First-principles data

Formula; Space group; Method; Remark; Result
KB21H18; C2; DFT (r2SCAN); signs depend on the cell's orientation; "NLO coefficient d14 0.16 pm/V; NLO coefficient d22 -0.05 pm/V; NLO coefficient d23 -0.04 pm/V; NLO coefficient d16 0.04 pm/V"
demartinite (KSF); -; DFT (r2SCAN); signs depend on the cell's orientation; "NLO coefficient d33 -0.05 pm/V; NLO coefficient d31 0.05 pm/V"
Cu2MgSiTe3S; #8; DFT (r2SCAN); signs depend on the cell's orientation; "NLO coefficient d32 68.3 pm/V; NLO coefficient d31 -37.1 pm/V; NLO coefficient d33 29.4 pm/V; NLO coefficient d13 -13.9 pm/V; NLO coefficient d12 -12.2 pm/V; NLO coefficient d11 -6.74 pm/V"
GaAs3O9; Cc; DFT (r2SCAN); signs depend on the cell's orientation; "NLO coefficient d32 -1.93 pm/V; NLO coefficient d11 -1.28 pm/V; NLO coefficient d33 1.19 pm/V; NLO coefficient d31 0.71 pm/V; NLO coefficient d13 0.48 pm/V; NLO coefficient d12 -0.04 pm/V"
Cu2Ga2TeS3; #5; DFT (r2SCAN); signs depend on the cell's orientation; "NLO coefficient d23 -38.1 pm/V; NLO coefficient d22 -31.9 pm/V; NLO coefficient d14 -28.6 pm/V; NLO coefficient d16 2.22 pm/V"
AgZnGaS3; #8; DFT (r2SCAN); signs depend on the cell's orientation; "NLO coefficient d11 -24.0 pm/V; NLO coefficient d33 19.4 pm/V; NLO coefficient d13 12.7 pm/V; NLO coefficient d31 8.51 pm/V; NLO coefficient d32 1.15 pm/V; NLO coefficient d12 -0.79 pm/V"
Mg2CdO3; #9; DFT (r2SCAN); signs depend on the cell's orientation; "NLO coefficient d33 5.89 pm/V; NLO coefficient d12 2.49 pm/V; NLO coefficient d11 -2.28 pm/V; NLO coefficient d32 -1.06 pm/V; NLO coefficient d31 -1.03 pm/V; NLO coefficient d13 0.09 pm/V"
Ge2SeS; Pmc21; DFT (r2SCAN); signs depend on the cell's orientation; "NLO coefficient d33 52.3 pm/V; NLO coefficient d31 -7.04 pm/V; NLO coefficient d32 -3.50 pm/V"
Au2O(SeO3)2; #32; DFT (r2SCAN); signs depend on the cell's orientation; "NLO coefficient d32 3.78 pm/V; NLO coefficient d31 3.32 pm/V; NLO coefficient d33 1.36 pm/V"
In4AsP3; Amm2; DFT (r2SCAN); signs depend on the cell's orientation; "NLO coefficient d32 95.9 pm/V; NLO coefficient d31 -95.2 pm/V; NLO coefficient d33 2.28 pm/V"
gold sesquioxide; #43; DFT (r2SCAN); signs depend on the cell's orientation; "NLO coefficient d33 12.8 pm/V; NLO coefficient d32 -9.06 pm/V; NLO coefficient d31 0.56 pm/V"
La3WO6(BO3); #173; DFT (r2SCAN); signs depend on the cell's orientation; "NLO coefficient d33 -0.76 pm/V; NLO coefficient d31 0.50 pm/V"
Pb2NbO2(SeO3)2Cl; #4; DFT (r2SCAN); signs depend on the cell's orientation; "NLO coefficient d22 -1.33 pm/V; NLO coefficient d23 -0.96 pm/V; NLO coefficient d14 0.24 pm/V; NLO coefficient d16 -0.19 pm/V"
BaTaVO6; P3; DFT (r2SCAN); signs depend on the cell's orientation; "NLO coefficient d11 6.16 pm/V; NLO coefficient d22 -5.97 pm/V; NLO coefficient d33 3.19 pm/V; NLO coefficient d31 -3.17 pm/V"
ordered Mg0.5Hg0.5Te; #31; DFT (r2SCAN); signs depend on the cell's orientation; "NLO coefficient d31 -118 pm/V; NLO coefficient d32 84.3 pm/V; NLO coefficient d33 -2.90 pm/V"
Bi2OSe2; Cmc21; DFT (r2SCAN); signs depend on the cell's orientation; "NLO coefficient d33 120 pm/V; NLO coefficient d31 -34.3 pm/V; NLO coefficient d32 -21.7 pm/V"
BaSrInSbO6; F-43m; DFT (r2SCAN); signs depend on the cell's orientation; NLO coefficient d14 -0.19 pm/V
ordered Mg0.5Hg0.5Se; #8; DFT (r2SCAN); signs depend on the cell's orientation; "NLO coefficient d11 -45.5 pm/V; NLO coefficient d32 35.3 pm/V; NLO coefficient d12 27.1 pm/V; NLO coefficient d13 24.6 pm/V; NLO coefficient d33 -18.6 pm/V; NLO coefficient d31 -17.6 pm/V"
gallium antimonate; #109; DFT (r2SCAN); signs depend on the cell's orientation; "NLO coefficient d33 -0.23 pm/V; NLO coefficient d31 -0.10 pm/V"
Dy3TaO7; #20; DFT (r2SCAN); signs depend on the cell's orientation; NLO coefficient d14 -0.18 pm/V
YScSi2O7; #5; DFT (r2SCAN); signs depend on the cell's orientation; "NLO coefficient d14 0.72 pm/V; NLO coefficient d22 0.48 pm/V; NLO coefficient d23 -0.42 pm/V; NLO coefficient d16 0.25 pm/V"
CaGeS2; #26; DFT (r2SCAN); signs depend on the cell's orientation; "NLO coefficient d31 -59.0 pm/V; NLO coefficient d33 -14.5 pm/V; NLO coefficient d32 -14.2 pm/V"
CaMg2BiP; #156; DFT (r2SCAN); signs depend on the cell's orientation; "NLO coefficient d33 -39.7 pm/V; NLO coefficient d31 -17.9 pm/V; NLO coefficient d22 16.2 pm/V"
NaNd3GeS7; #173; DFT (r2SCAN); signs depend on the cell's orientation; "NLO coefficient d31 3.32 pm/V; NLO coefficient d33 -1.22 pm/V"